Calculated properties

Q: What does DFT-HSE06 give for a sheet of TiSSe (on the lattice of SnSSe)?
A: The calculated energy gap is 1.0 eV.